Relaxed structures from a DFT study of a free-standing (100) film of 6 cation layers cut from polar orthorhombic (Pca21) HfO2; polar axis c, 1×2 cell, bare, doped with 1 Ca for Hf and 1 O vacancy per 51 Å² cell

They can include metastable forms, forms that only their symmetry keeps from distorting, and reference structures, such as a clean host or a free molecule. Many lattices were held, and may come from another functional. Learned potentials proposed many of the starting structures, and made any amorphous part.

A film (1 Ca, 23 Hf and 47 O atoms), relaxed in r2SCAN+rVV10:
71
Lattice="5.0147 0 0 0 10.0762 0 0 0 29.2" pbc="T T F"
O 2.482 2.427 6.988
O 2.495 7.489 7.011
O 0.032 0.086 7.195
O 0.042 5.137 7.178
Hf 1.301 3.716 7.919
Hf 1.301 8.759 7.944
Hf 3.721 1.268 8.108
Hf 3.736 6.306 8.11
O 4.796 2.822 8.793
O 4.813 7.854 8.833
O 2.426 4.976 9.011
O 2.412 10.021 9.054
O 2.384 2.478 9.573
O 2.399 7.516 9.604
O 4.77 0.383 9.915
O 4.78 5.412 9.897
Hf 3.7 3.747 10.502
Hf 3.705 8.791 10.527
Hf 1.322 1.249 10.827
Hf 1.302 6.297 10.831
O 0.312 2.967 11.412
O 0.299 8.013 11.458
O 2.655 5.015 11.767
O 2.675 10.052 11.817
O 2.699 2.502 12.133
O 2.68 7.546 12.187
O 0.326 0.48 12.593
O 0.303 5.512 12.57
Hf 1.345 3.761 13.123
Hf 1.342 8.798 13.172
Hf 3.688 1.248 13.465
Hf 3.703 6.301 13.482
O 4.695 3.014 14.03
O 4.728 8.044 14.099
O 2.369 5.023 14.427
O 2.344 10.058 14.489
O 2.302 2.513 14.707
O 2.358 7.543 14.829
O 4.686 0.483 15.228
O 4.729 5.557 15.209
Hf 3.663 3.804 15.716
Hf 3.717 8.788 15.839
Hf 1.351 1.215 16.049
Hf 1.284 6.377 16.183
O 0.223 2.908 16.687
O 0.345 8.117 16.798
O 2.722 0.026 17.098
O 2.638 5.063 17.059
O 2.68 2.551 17.23
O 2.718 7.602 17.549
O 0.217 5.412 17.787
O 0.464 0.56 17.907
Hf 1.302 3.704 18.32
Hf 3.749 1.41 18.554
Hf 3.665 6.225 18.727
Hf 1.505 9.031 18.662
O 0.113 7.624 19.424
O 4.811 2.905 19.454
O 2.223 5.06 19.572
O 3.119 9.927 19.625
O 2.313 2.487 19.779
O 2.632 7.475 20.323
O 4.585 5.33 20.53
O 0.669 9.915 20.473
Hf 4.256 8.639 20.9
Hf 3.438 3.714 20.993
Hf 1.247 6.162 21.183
Ca 1.035 1.73 21.517
O 3.993 2.238 22.093
O 2 4.599 22.125
O 0.225 7.547 22.212

A film (1 Ca, 23 Hf and 47 O atoms), relaxed in r2SCAN+rVV10:
71
Lattice="5.0147 0 0 0 10.0762 0 0 0 29.2" pbc="T T F"
O 2.487 2.467 7.004
O 2.489 7.515 7.029
O 0.036 0.122 7.206
O 0.039 5.169 7.205
Hf 1.305 3.75 7.941
Hf 1.3 8.792 7.959
Hf 3.724 1.302 8.122
Hf 3.731 6.338 8.134
O 4.801 2.854 8.811
O 4.805 7.891 8.838
O 2.418 5.013 9.051
O 2.413 10.056 9.068
O 2.392 2.511 9.585
O 2.394 7.55 9.622
O 4.772 0.412 9.924
O 4.774 5.452 9.926
Hf 3.707 3.774 10.524
Hf 3.711 8.817 10.539
Hf 1.332 1.273 10.833
Hf 1.314 6.316 10.856
O 0.322 2.996 11.424
O 0.307 8.039 11.461
O 2.67 5.038 11.812
O 2.684 10.074 11.829
O 2.702 2.525 12.14
O 2.68 7.564 12.208
O 0.339 0.501 12.589
O 0.313 5.542 12.599
Hf 1.352 3.781 13.147
Hf 1.334 8.813 13.181
Hf 3.7 1.266 13.461
Hf 3.691 6.303 13.51
O 4.702 3.035 14.029
O 4.708 8.063 14.089
O 2.344 5.04 14.49
O 2.351 10.075 14.496
O 2.341 2.528 14.714
O 2.339 7.559 14.852
O 4.7 0.495 15.2
O 4.702 5.573 15.239
Hf 3.69 3.783 15.764
Hf 3.705 8.816 15.819
Hf 1.374 1.245 16.039
Hf 1.3 6.324 16.195
O 0.353 2.999 16.608
O 0.305 8.087 16.777
O 2.651 5.025 17.106
O 2.685 10.068 17.14
O 2.768 2.485 17.313
O 2.656 7.567 17.587
O 0.348 0.573 17.757
O 0.23 5.404 17.823
Hf 1.308 3.652 18.344
Hf 1.331 9.026 18.508
Hf 3.635 6.175 18.739
Hf 3.714 1.252 18.775
O 4.754 2.9 19.434
O 0.058 7.637 19.414
O 2.198 5.011 19.614
O 2.72 9.856 19.769
O 2.27 2.454 19.858
O 0.155 0.083 20.185
O 2.64 7.354 20.389
O 4.573 5.32 20.567
Hf 4.132 8.611 20.865
Hf 3.418 3.711 21.03
Hf 1.226 6.148 21.227
Ca 0.995 1.628 21.507
O 4.004 2.239 22.123
O 2.03 4.644 22.196
O 0.27 7.687 22.165

A film (1 Ca, 23 Hf and 47 O atoms), relaxed in r2SCAN+rVV10:
71
Lattice="5.0147 0 0 0 10.0762 0 0 0 29.5" pbc="T T F"
O 2.669 1.645 7.002
O 2.668 6.681 7.018
O 0.194 9.397 7.244
O 0.195 4.366 7.251
Hf 1.416 2.879 7.914
Hf 1.413 7.917 7.922
Hf 3.884 0.506 8.154
Hf 3.887 5.547 8.167
O 2.655 4.099 8.771
O 2.655 9.138 8.769
O 4.977 2.052 9.077
O 4.978 7.091 9.091
O 2.451 1.688 9.61
O 2.45 6.728 9.634
O 4.778 4.72 10.01
O 4.777 9.755 9.995
Hf 3.571 3.151 10.522
Hf 3.574 8.193 10.533
Hf 1.061 0.894 10.902
Hf 1.056 5.94 10.922
O 2.286 4.399 11.416
O 2.28 9.428 11.41
O 0.006 2.459 11.851
O 0 7.498 11.866
O 2.538 2.014 12.214
O 2.536 7.054 12.261
O 0.244 0.077 12.702
O 0.239 5.124 12.733
Hf 1.461 3.539 13.177
Hf 1.454 8.579 13.199
Hf 3.958 1.32 13.579
Hf 3.962 6.374 13.619
O 2.743 4.804 14.08
O 2.758 9.821 14.054
O 0.008 2.881 14.55
O 0.011 7.916 14.571
O 2.486 2.413 14.834
O 2.478 7.456 14.927
O 4.762 0.502 15.365
O 4.776 5.553 15.436
Hf 3.565 3.957 15.823
Hf 3.564 8.998 15.868
Hf 1.074 1.726 16.232
Hf 1.049 6.804 16.323
O 2.235 0.134 16.702
O 2.301 5.249 16.766
O 0.036 3.324 17.211
O 5 8.342 17.24
O 2.577 2.839 17.439
O 2.53 7.864 17.622
O 0.236 0.904 17.983
O 0.242 6.004 18.212
Hf 1.518 4.388 18.492
Hf 1.374 9.373 18.54
Hf 4.041 2.24 18.828
Hf 3.883 7.222 19.091
O 2.726 0.677 19.26
O 2.586 5.705 19.576
O 0.086 3.753 19.848
O 4.935 8.782 19.892
O 2.568 3.174 20.034
O 2.429 8.419 20.253
O 4.887 1.341 20.604
Hf 3.461 10.061 20.923
Hf 3.694 4.557 21.245
O 4.332 6.463 21.185
Ca 1.464 6.744 21.398
Hf 1.17 2.651 21.568
O 2.256 1.014 22.11
O 1.922 4.595 22.108
O 4.592 3.344 22.498

A film (1 Ca, 23 Hf and 47 O atoms), relaxed in r2SCAN+rVV10:
71
Lattice="5.0147 0 0 0 10.0762 0 0 0 29.4" pbc="T T F"
O 2.558 2.408 7.026
O 2.574 7.47 7.024
O 0.111 0.071 7.228
O 0.118 5.116 7.203
Hf 1.374 3.698 7.951
Hf 1.383 8.738 7.965
Hf 3.8 1.249 8.144
Hf 3.81 6.288 8.129
O 4.868 2.808 8.826
O 4.89 7.834 8.848
O 2.498 4.96 9.042
O 2.49 10.001 9.082
O 2.457 2.46 9.615
O 2.476 7.497 9.608
O 4.852 5.394 9.92
O 4.845 0.37 9.952
Hf 3.777 3.728 10.533
Hf 3.782 8.768 10.547
Hf 1.385 6.277 10.842
Hf 1.401 1.226 10.867
O 0.383 2.946 11.448
O 0.394 8.004 11.464
O 2.731 4.993 11.795
O 2.755 10.029 11.846
O 2.771 2.477 12.186
O 2.771 7.525 12.172
O 0.408 0.476 12.644
O 0.383 5.494 12.584
Hf 1.401 3.737 13.153
Hf 1.438 8.778 13.186
Hf 3.777 1.24 13.521
Hf 3.77 6.274 13.478
O 4.751 3.021 14.081
O 4.791 8.035 14.075
O 2.425 5.01 14.44
O 2.439 10.04 14.524
O 2.354 2.496 14.77
O 2.41 7.518 14.77
O 4.775 5.565 15.242
O 4.792 0.483 15.305
Hf 3.681 3.843 15.756
Hf 3.809 8.714 15.83
Hf 1.454 1.196 16.111
Hf 1.369 6.403 16.186
O 0.139 2.827 16.785
O 0.471 8.131 16.751
O 2.919 0.035 17.091
O 2.619 5.034 17.102
O 2.617 2.632 17.277
O 2.946 7.506 17.42
O 0.251 5.441 17.819
O 0.781 0.811 18.165
Hf 3.918 1.406 18.238
Hf 1.306 3.79 18.389
Ca 1.696 8.919 18.724
Hf 3.764 6.296 18.822
O 4.631 2.962 19.393
O 2.325 5.096 19.643
O 0.153 7.619 19.642
O 3.829 0.354 19.971
O 2.113 2.606 20.073
O 2.747 7.538 20.421
O 4.74 5.249 20.563
Hf 0.536 1.533 20.724
Hf 3.428 3.853 21.134
Hf 4.353 8.655 21.104
O 1.049 9.791 21.178
Hf 1.307 6.274 21.263
O 4.543 2.483 22.069
O 2.279 4.925 22.305
O 0.172 7.446 22.376

A film (1 Ca, 23 Hf and 47 O atoms), relaxed in r2SCAN+rVV10:
71
Lattice="5.0147 0 0 0 10.0762 0 0 0 29.3" pbc="T T F"
O 2.525 2.422 7.011
O 2.539 7.487 7.012
O 0.078 0.086 7.218
O 0.084 5.132 7.19
Hf 1.342 3.712 7.936
Hf 1.35 8.753 7.956
Hf 3.766 1.264 8.132
Hf 3.776 6.303 8.117
O 4.835 2.823 8.809
O 4.854 7.851 8.835
O 2.461 4.977 9.03
O 2.452 10.018 9.079
O 2.425 2.476 9.597
O 2.439 7.514 9.594
O 4.81 0.386 9.942
O 4.815 5.411 9.907
Hf 3.747 3.739 10.519
Hf 3.748 8.78 10.536
Hf 1.353 6.287 10.827
Hf 1.376 1.234 10.852
O 0.359 2.959 11.426
O 0.358 8.014 11.451
O 2.699 5.002 11.783
O 2.731 10.038 11.848
O 2.748 2.486 12.165
O 2.73 7.533 12.154
O 0.385 0.487 12.622
O 0.349 5.503 12.567
Hf 1.375 3.743 13.132
Hf 1.393 8.784 13.175
Hf 3.749 1.235 13.507
Hf 3.736 6.287 13.461
O 4.725 3.017 14.056
O 4.742 8.045 14.054
O 2.382 5.024 14.429
O 2.404 10.042 14.541
O 2.322 2.506 14.745
O 2.368 7.532 14.744
O 4.737 5.542 15.214
O 4.77 0.49 15.262
Hf 3.665 3.815 15.719
Hf 3.746 8.745 15.827
Hf 1.439 1.184 16.109
Hf 1.345 6.368 16.124
O 0.394 8.08 16.685
O 0.132 2.861 16.791
O 2.61 5.023 17.06
O 2.956 0.051 17.186
O 2.643 2.608 17.267
O 2.846 7.495 17.368
O 0.248 5.47 17.838
O 0.701 0.749 17.994
Hf 1.331 3.788 18.342
Hf 3.928 1.472 18.371
Ca 1.405 8.819 18.573
Hf 3.675 6.281 18.762
O 4.863 2.924 19.499
O 2.313 5.003 19.637
O 4.826 7.733 19.643
O 2.374 2.426 19.945
O 4.388 0.315 20.118
O 2.443 7.473 20.294
O 4.649 5.29 20.557
Hf 0.849 1.454 20.906
Hf 3.468 3.817 21.134
Hf 3.772 8.723 21.105
Hf 1.101 6.337 21.306
O 2.021 9.981 21.359
O 4.725 2.542 22.092
O 2.209 4.944 22.217
O 4.947 7.659 22.289

A film (1 Ca, 23 Hf and 47 O atoms), relaxed in r2SCAN+rVV10:
71
Lattice="5.0147 0 0 0 10.0762 0 0 0 29.3" pbc="T T F"
O 2.494 2.41 7.013
O 2.494 7.447 7.015
O 0.042 0.064 7.206
O 0.043 5.103 7.21
Hf 1.307 3.687 7.95
Hf 1.306 8.725 7.949
Hf 3.731 1.238 8.127
Hf 3.731 6.276 8.129
O 4.806 2.791 8.824
O 4.805 7.83 8.826
O 2.418 4.952 9.06
O 2.417 9.99 9.058
O 2.395 2.449 9.596
O 2.394 7.488 9.598
O 4.772 0.353 9.925
O 4.774 5.393 9.931
Hf 3.709 3.714 10.529
Hf 3.711 8.751 10.53
Hf 1.324 1.216 10.839
Hf 1.329 6.252 10.843
O 0.324 2.947 11.437
O 0.324 7.978 11.44
O 2.679 4.976 11.82
O 2.677 10.014 11.817
O 2.701 2.469 12.156
O 2.71 7.502 12.157
O 0.325 0.447 12.586
O 0.334 5.497 12.606
Hf 1.351 3.729 13.15
Hf 1.347 8.749 13.151
Hf 3.7 1.211 13.472
Hf 3.709 6.266 13.5
O 4.706 2.983 14.044
O 4.7 8.032 14.066
O 2.36 4.995 14.497
O 2.322 10.042 14.479
O 2.311 2.485 14.741
O 2.311 7.519 14.734
O 4.685 0.476 15.217
O 4.715 5.524 15.269
Hf 3.665 3.752 15.748
Hf 3.657 8.762 15.785
Hf 1.347 1.198 16.062
Hf 1.382 6.272 16.171
O 0.295 2.97 16.704
O 0.207 7.982 16.799
O 2.696 0.01 17.081
O 2.753 4.942 17.133
O 2.683 2.48 17.344
O 2.596 7.633 17.296
O 0.305 0.467 17.816
O 0.613 5.539 17.958
Hf 1.286 3.732 18.292
Hf 1.355 8.832 18.415
Hf 3.717 1.295 18.659
Ca 3.788 6.44 18.664
O 4.764 2.949 19.384
O 2.313 0.189 19.615
O 4.982 8.068 19.674
O 2.345 2.833 20.061
O 2.413 7.721 20.152
O 4.83 5.385 20.44
O 4.684 0.517 20.472
Hf 3.797 3.895 21.127
Hf 1.234 1.457 21.182
Hf 0.992 6.733 21.207
Hf 3.624 9.041 21.165
O 2.358 5.261 21.655
O 0.033 2.768 22.148
O 2.339 0.185 22.189
O 4.803 7.885 22.287

A film (1 Ca, 23 Hf and 47 O atoms), relaxed in r2SCAN+rVV10:
71
Lattice="5.0147 0 0 0 10.0762 0 0 0 29.4" pbc="T T F"
O 2.466 2.44 6.994
O 2.466 7.474 6.985
O 0.016 0.095 7.183
O 0.016 5.13 7.182
Hf 1.28 3.718 7.928
Hf 1.282 8.754 7.92
Hf 3.706 1.267 8.105
Hf 3.705 6.306 8.101
O 4.779 2.822 8.802
O 4.778 7.861 8.792
O 2.391 4.983 9.038
O 2.392 10.019 9.031
O 2.368 2.478 9.58
O 2.37 7.516 9.568
O 4.745 0.386 9.905
O 4.748 5.422 9.902
Hf 3.685 3.744 10.507
Hf 3.685 8.779 10.503
Hf 1.296 1.246 10.822
Hf 1.306 6.28 10.814
O 0.29 2.971 11.419
O 0.306 8.014 11.401
O 2.659 5.003 11.804
O 2.65 10.042 11.793
O 2.663 2.494 12.148
O 2.68 7.527 12.132
O 0.301 0.478 12.58
O 0.311 5.52 12.568
Hf 1.317 3.751 13.144
Hf 1.328 8.783 13.123
Hf 3.669 1.248 13.461
Hf 3.673 6.262 13.46
O 4.669 3.014 14.028
O 4.663 8.056 14
O 2.322 5.01 14.48
O 2.318 10.056 14.465
O 2.296 2.503 14.748
O 2.303 7.532 14.721
O 4.657 0.517 15.228
O 4.692 5.536 15.201
Hf 3.659 8.795 15.705
Hf 3.67 3.741 15.79
Hf 1.299 1.29 16.099
Hf 1.342 6.258 16.085
O 0.345 8.155 16.585
O 0.279 2.982 16.679
O 2.757 5.061 17.107
O 2.642 10.019 17.1
O 2.784 2.441 17.371
O 2.683 7.551 17.373
O 0.365 5.791 17.835
O 0.335 0.539 17.902
Hf 1.253 8.728 18.354
Ca 1.315 3.831 18.49
Hf 3.566 1.077 18.594
Hf 3.669 6.278 18.664
O 4.623 8.045 19.28
O 2.291 10.002 19.646
O 2.53 5.044 19.845
O 2.285 7.541 20.145
O 2.719 2.394 20.186
O 4.924 5.13 20.326
O 4.736 0.352 20.457
Hf 3.691 8.81 21.074
Hf 1.38 1.144 21.193
Hf 3.614 3.926 21.25
Hf 1.294 6.193 21.269
O 0.208 2.74 21.715
O 4.932 7.527 21.958
O 2.438 9.95 22.24
O 2.472 5.059 22.415

A film (1 Ca, 23 Hf and 47 O atoms), relaxed in r2SCAN+rVV10:
71
Lattice="5.0147 0 0 0 10.0762 0 0 0 29.3" pbc="T T F"
O 4.916 5.498 7.018
O 4.915 0.327 7.127
O 2.368 2.769 7.078
O 2.539 7.943 7.435
Hf 1.117 4.167 7.873
Hf 3.621 1.589 8.08
Hf 1.163 9.252 8.121
Hf 3.774 6.609 8.251
O 4.904 2.913 8.74
O 2.39 5.292 8.939
O 0.191 7.831 9.118
O 2.62 0.103 9.201
O 4.941 5.273 9.575
O 0.138 0.29 9.735
O 2.598 2.588 9.729
O 2.985 7.429 10.35
Hf 3.907 3.872 10.626
Hf 1.285 6.279 10.682
Hf 4.126 9.016 10.823
Hf 1.567 1.25 10.864
O 0.309 2.749 11.397
O 2.538 5.002 11.665
O 0.6 7.898 11.742
O 2.649 9.888 11.983
O 0.128 5.191 12.129
O 0.128 0.355 12.34
O 2.667 2.454 12.287
Hf 1.292 3.801 13.086
Ca 3.617 6.263 13.336
Hf 1.07 9.001 13.523
Hf 3.7 1.245 13.58
O 4.354 8.216 13.959
O 4.789 2.916 14.068
O 2.175 4.933 14.513
O 2.388 0.046 14.616
O 2.067 7.577 14.722
O 2.455 2.444 14.912
O 4.915 0.286 15.069
O 4.659 5.488 15.156
Hf 3.694 3.824 15.776
Hf 3.58 8.693 15.799
Hf 1.279 6.177 16.056
Hf 1.36 1.243 16.199
O 0.226 7.955 16.649
O 0.229 2.92 16.715
O 2.627 4.953 17.118
O 2.685 10.01 17.133
O 2.598 7.457 17.409
O 2.557 2.418 17.612
O 0.25 0.371 17.821
O 0.229 5.417 17.788
Hf 1.234 8.73 18.404
Hf 1.215 3.728 18.468
Hf 3.63 6.184 18.727
Hf 3.646 1.134 18.8
O 4.702 7.856 19.326
O 4.758 2.767 19.412
O 2.37 4.887 19.686
O 2.309 9.928 19.687
O 2.356 7.389 20.192
O 2.423 2.331 20.346
O 4.795 5.215 20.398
O 4.736 0.198 20.479
Hf 3.662 8.712 21.145
Hf 3.712 3.683 21.187
Hf 1.263 6.129 21.321
Hf 1.25 1.08 21.37
O 4.99 7.524 22.049
O 0.014 2.515 22.125
O 2.476 4.888 22.27
O 2.423 9.846 22.282

A film (1 Ca, 23 Hf and 47 O atoms), relaxed in r2SCAN+rVV10:
71
Lattice="5.0147 0 0 0 10.0762 0 0 0 29.3" pbc="T T F"
O 4.858 0.432 6.977
O 2.298 2.768 7.037
O 4.887 5.441 7.206
O 2.365 7.85 7.36
Hf 3.592 1.593 8.028
Hf 1.129 4.099 7.984
Hf 1.092 9.3 7.956
Hf 3.648 6.621 8.298
O 4.74 3.016 8.802
O 4.925 8.053 8.864
O 2.542 0.132 9.074
O 2.346 5.219 9.143
O 0.051 0.462 9.585
O 2.415 2.652 9.637
O 4.813 5.439 9.843
O 2.79 7.539 10.21
Hf 3.723 3.867 10.594
Hf 4.01 9.113 10.618
Hf 1.421 1.317 10.842
Hf 1.286 6.299 10.84
O 0.343 3.054 11.41
O 0.376 7.943 11.436
O 2.644 10.055 11.839
O 2.738 5.204 11.931
O 0.078 0.491 12.222
O 2.696 2.555 12.208
O 0.346 5.488 12.61
Hf 1.304 3.727 13.218
Ca 1.189 8.864 13.323
Hf 3.663 1.168 13.494
Hf 3.724 6.126 13.659
O 4.303 7.986 13.88
O 4.699 2.917 14.069
O 2.308 4.885 14.602
O 2.43 10.063 14.63
O 2.326 2.419 14.809
O 2.259 7.351 14.87
O 4.836 0.293 15.074
O 4.702 5.384 15.253
Hf 3.63 8.692 15.743
Hf 3.66 3.612 15.859
Hf 1.362 1.096 16.122
Hf 1.342 6.135 16.213
O 0.314 2.863 16.695
O 0.252 7.898 16.657
O 2.694 4.87 17.182
O 2.68 9.908 17.155
O 2.667 2.346 17.484
O 2.588 7.368 17.551
O 0.274 0.325 17.811
O 0.275 5.329 17.896
Hf 1.245 8.683 18.435
Hf 1.282 3.603 18.474
Hf 3.667 1.052 18.78
Hf 3.66 6.105 18.817
O 4.74 2.733 19.381
O 4.749 7.777 19.383
O 2.346 4.82 19.736
O 2.352 9.849 19.708
O 2.388 2.28 20.244
O 2.426 7.298 20.328
O 4.779 0.129 20.451
O 4.762 5.175 20.514
Hf 3.696 3.608 21.19
Hf 3.712 8.652 21.194
Hf 1.276 1.019 21.353
Hf 1.281 6.048 21.395
O 0.01 2.427 22.099
O 0.029 7.49 22.118
O 2.457 4.752 22.323
O 2.48 9.841 22.295

A film (1 Ca, 23 Hf and 47 O atoms), relaxed in r2SCAN+rVV10:
71
Lattice="5.0147 0 0 0 10.0762 0 0 0 29.3" pbc="T T F"
O 2.479 2.199 6.993
O 2.6 7.398 7.065
O 0.117 5.031 7.175
O 0.043 9.971 7.294
Hf 1.302 3.529 7.885
Hf 1.345 8.593 8.014
Hf 3.818 6.175 8.136
Hf 3.729 1.116 8.159
O 4.769 2.702 8.837
O 2.56 4.753 8.794
O 4.931 7.673 9.064
O 2.466 9.839 9.067
O 2.297 2.339 9.583
O 2.463 7.34 9.674
O 4.816 5.26 9.919
O 4.764 0.286 10.02
Hf 3.572 3.718 10.46
Hf 3.659 8.724 10.612
Hf 1.212 1.266 10.937
Hf 1.121 6.403 10.898
O 0.008 2.803 11.613
O 2.407 4.984 11.573
O 0.276 8.111 11.684
O 2.662 0.027 11.8
O 2.504 2.599 12.081
O 2.689 7.572 12.285
O 0.145 5.541 12.611
O 0.453 0.559 12.931
Hf 1.355 3.93 13.199
Hf 3.718 1.558 13.295
Hf 1.505 8.92 13.341
Hf 3.84 6.582 13.704
O 4.92 2.921 14.238
O 4.856 8.255 14.33
O 2.396 5.249 14.427
O 2.881 0.099 14.48
O 2.517 2.744 14.586
O 2.391 7.721 14.978
O 4.801 5.584 15.255
Hf 3.709 3.89 15.842
Ca 1.265 1.494 15.88
Hf 3.626 8.922 16.147
Hf 1.354 6.369 16.251
O 0.288 3.25 16.776
O 0.219 7.944 16.859
O 2.414 0.09 17.139
O 2.77 5.191 17.131
O 4.88 0.284 17.374
O 2.717 2.661 17.435
O 2.63 7.69 17.654
O 0.378 5.571 17.941
Hf 1.134 9.059 18.435
Hf 1.311 3.82 18.475
Hf 3.627 1.289 18.644
Hf 3.741 6.325 18.835
O 4.846 2.796 19.358
O 4.953 7.828 19.495
O 2.485 4.983 19.718
O 2.512 9.987 19.653
O 0.003 0.187 20.131
O 2.448 2.447 20.186
O 4.906 5.252 20.512
O 2.655 7.402 20.47
Hf 3.784 3.73 21.161
Hf 3.897 8.807 21.167
Hf 1.376 1.147 21.256
Hf 1.39 6.193 21.406
O 0.049 2.449 22.038
O 0.192 7.673 22.157
O 2.664 10.064 22.21
O 2.538 4.841 22.307

A film (1 Ca, 23 Hf and 47 O atoms), relaxed in r2SCAN+rVV10:
71
Lattice="5.0147 0 0 0 10.0762 0 0 0 29.5" pbc="T T F"
O 4.94 0.7 7.024
O 4.901 5.575 7.272
O 2.356 7.938 7.3
O 2.526 3.118 7.535
Hf 1.122 9.444 7.923
Hf 3.811 1.799 8.281
Hf 1.185 4.458 8.252
Hf 3.651 6.8 8.308
O 4.898 8.227 8.824
O 2.502 0.399 8.987
O 0.187 3.037 9.19
O 2.646 5.283 9.405
O 0.032 0.488 9.544
O 0.144 5.592 9.87
O 2.676 7.756 10.016
O 3.034 2.555 10.458
Hf 3.928 9.241 10.623
Hf 1.3 1.499 10.735
Hf 4.088 4.227 10.929
Hf 1.519 6.522 11.12
O 0.196 8.027 11.516
O 2.445 0.107 11.722
O 0.604 3.079 11.804
O 0.03 0.413 12.073
O 2.613 5.011 12.15
O 0.064 5.539 12.495
O 2.396 7.591 12.717
Hf 1.093 9.143 13.213
Ca 3.551 1.366 13.362
Hf 1.033 4.096 13.651
Hf 3.628 6.397 13.796
O 4.369 3.21 14.072
O 4.858 7.951 14.216
O 2.375 9.963 14.59
O 2.072 2.579 14.807
O 2.372 5.113 14.795
O 4.932 0.357 14.863
O 4.918 5.312 15.215
O 2.675 7.431 15.414
Hf 3.603 3.678 15.914
Hf 3.857 8.988 15.871
Hf 1.333 1.124 16.089
Hf 1.37 6.241 16.426
O 0.193 2.786 16.721
O 0.144 7.819 16.884
O 2.512 9.864 17.196
O 2.639 4.854 17.319
O 2.576 2.301 17.508
O 0.017 0.207 17.575
O 0.166 5.222 17.954
O 2.319 7.244 18.088
Hf 1.189 3.572 18.508
Hf 1.041 8.723 18.583
Hf 3.572 0.981 18.8
Hf 3.593 5.987 19.026
O 4.719 2.583 19.415
O 4.792 7.552 19.591
O 2.423 9.67 19.768
O 2.283 4.645 19.881
O 2.383 2.1 20.3
O 4.914 9.979 20.283
O 4.743 4.987 20.671
O 2.588 7.031 20.76
Hf 3.678 3.408 21.286
Hf 3.816 8.481 21.325
Hf 1.308 0.824 21.386
Hf 1.284 5.828 21.599
O 4.992 2.153 22.127
O 0.122 7.365 22.304
O 2.589 9.755 22.352
O 2.427 4.455 22.476
